DFT results

Task: estimate the PET-MAD-S 1.6 (machine-learned potential) result for C5Ge3Si2 (Cm).
Answer: isotropic shear modulus μ (Hill approximation) 151.7 GPa and VRH Young's modulus 357.4 GPa

Task: estimate the SevenNet-l3i5 (machine-learned potential) result for MgSnZn2O4 (#12).
Answer: isotropic shear modulus μ (Hill approximation) 29.29 GPa and VRH Young's modulus 79.59 GPa

Q: What does SevenNet-l3i5+D3(BJ) (machine-learned potential) give for Ga5P2As2Sb (#44)?
A: The isotropic shear modulus μ (Hill approximation) is 29.70 GPa, the VRH Young's modulus is 77.70 GPa, the Voigt-Reuss-Hill Poisson ratio ν_VRH is 0.308, the calculated Vickers hardness (empirical relation) is 4.485 GPa, the v_L (polycrystal) is 4.632 km/s and the v_t (polycrystal) is 2.440 km/s.

Task: estimate the vdW-DF-cx result for HfSSe (P2/m).
Answer: isotropic shear modulus μ (Hill approximation) 27.54 GPa and VRH Young's modulus 67.00 GPa